Computed values

Crystal & Space group & Functional & Result \\
\hline
strontium copper gallium germanide (Sr$_{2}$Cu$_{4}$Ga$_{3}$Ge) & P$\bar{4}$m2 & r2SCAN meta-GGA & electric field gradient V$_{zz}$ at Sr -1.08 ×10²¹ V/m²; Sr quadrupolar asymmetry parameter η$_{Q}$ 0.80; modulus of the strontium nuclear quadrupole coupling e²Qq/h 7.98 MHz; max. NQR freq. (Sr) 1.26 MHz; electric field gradient V$_{zz}$ at Ge -9.08 ×10²¹ V/m²; Ge quadrupolar asymmetry parameter η$_{Q}$ 0.00 \\
TiPN$_{3}$ & Amm2 & r2SCAN meta-GGA & electric field gradient V$_{zz}$ at Ti 8.79 ×10²¹ V/m²; Ti quadrupolar asymmetry parameter η$_{Q}$ 0.30; modulus of the titanium nuclear quadrupole coupling e²Qq/h 52.5 MHz; max. NQR freq. (Ti) 11.1 MHz; electric field gradient V$_{zz}$ at P -4.64 ×10²¹ V/m²; P quadrupolar asymmetry parameter η$_{Q}$ 0.22 \\
SrPtAl$_{4}$ intermetallic & Cmcm & r2SCAN meta-GGA & electric field gradient V$_{zz}$ at Sr 4.86 ×10²¹ V/m²; Sr quadrupolar asymmetry parameter η$_{Q}$ 0.19; modulus of the strontium nuclear quadrupole coupling e²Qq/h 35.9 MHz; max. NQR freq. (Sr) 5.96 MHz \\
Zr$_{2}$Ni$_{2}$GaBi intermetallic & I$\bar{4}$2d & r2SCAN meta-GGA & electric field gradient V$_{zz}$ at Bi 8.43 ×10²¹ V/m²; Bi quadrupolar asymmetry parameter η$_{Q}$ 0.00; modulus of the bismuth nuclear quadrupole coupling e²Qq/h 86.0 MHz; max. NQR freq. (Bi) 14.3 MHz \\
V2CSb & P63/mmc & r2SCAN meta-GGA & electric field gradient V$_{zz}$ at Sb -26.1 ×10²¹ V/m²; Sb quadrupolar asymmetry parameter η$_{Q}$ 0.00; modulus of the antimony nuclear quadrupole coupling e²Qq/h 343 MHz; max. NQR freq. (Sb) 103 MHz \\
NaInUCl6 & P-31c & r2SCAN+U & electric field gradient V$_{zz}$ at Na 0.086 ×10²¹ V/m²; Na quadrupolar asymmetry parameter η$_{Q}$ 0.00; modulus of the sodium nuclear quadrupole coupling e²Qq/h 0.215 MHz; max. NQR freq. (Na) 0.108 MHz; electric field gradient V$_{zz}$ at In -0.198 ×10²¹ V/m²; In quadrupolar asymmetry parameter η$_{Q}$ 0.00 \\
ZrCs$_{2}$I$_{4}$Cl$_{2}$ & C2/m & r2SCAN+rVV10 & electric field gradient V$_{zz}$ at Cl 5.10 ×10²¹ V/m²; Cl quadrupolar asymmetry parameter η$_{Q}$ 0.43; modulus of the chlorine nuclear quadrupole coupling e²Qq/h 10.1 MHz; max. NQR freq. (Cl) 5.19 MHz \\
C8H7CoN3OS2 & P-1 & r2SCAN+rVV10 & electric field gradient V$_{zz}$ at Co 10.5 ×10²¹ V/m²; Co quadrupolar asymmetry parameter η$_{Q}$ 0.65; modulus of the cobalt nuclear quadrupole coupling e²Qq/h 106 MHz; max. NQR freq. (Co) 21.8 MHz; electric field gradient V$_{zz}$ at O 26.1 ×10²¹ V/m²; O quadrupolar asymmetry parameter η$_{Q}$ 0.40 \\
RbKVSe2S & C2/m & r2SCAN+rVV10 & electric field gradient V$_{zz}$ at Rb 1.77 ×10²¹ V/m²; Rb quadrupolar asymmetry parameter η$_{Q}$ 0.02; modulus of the rubidium nuclear quadrupole coupling e²Qq/h 5.70 MHz; max. NQR freq. (Rb) 2.85 MHz; electric field gradient V$_{zz}$ at K -0.66 ×10²¹ V/m²; K quadrupolar asymmetry parameter η$_{Q}$ 0.88 \\
Hf4CP2N & P-3m1 & r2SCAN meta-GGA & electric field gradient V$_{zz}$ at C 0.34 ×10²¹ V/m²; C quadrupolar asymmetry parameter η$_{Q}$ 0.00; electric field gradient V$_{zz}$ at P 0.19 ×10²¹ V/m²; P quadrupolar asymmetry parameter η$_{Q}$ 0.00; electric field gradient V$_{zz}$ at N -0.33 ×10²¹ V/m²; N quadrupolar asymmetry parameter η$_{Q}$ 0.00 \\
CaRhIn$_{6}$ intermetallic & P4/mmm & r2SCAN meta-GGA & electric field gradient V$_{zz}$ at Ca 1.90 ×10²¹ V/m²; Ca quadrupolar asymmetry parameter η$_{Q}$ 0.00; modulus of the calcium nuclear quadrupole coupling e²Qq/h 1.88 MHz; max. NQR freq. (Ca) 0.402 MHz; electric field gradient V$_{zz}$ at Rh -0.99 ×10²¹ V/m²; Rh quadrupolar asymmetry parameter η$_{Q}$ 0.00 \\
K2NiF4-type Ba2RuO4 & I4/mmm & r2SCAN meta-GGA & electric field gradient V$_{zz}$ at Ba -0.42 ×10²¹ V/m²; Ba quadrupolar asymmetry parameter η$_{Q}$ 0.00; modulus of the barium nuclear quadrupole coupling e²Qq/h 2.42 MHz; max. NQR freq. (Ba) 1.21 MHz; electric field gradient V$_{zz}$ at Ru -6.10 ×10²¹ V/m²; Ru quadrupolar asymmetry parameter η$_{Q}$ 0.00 \\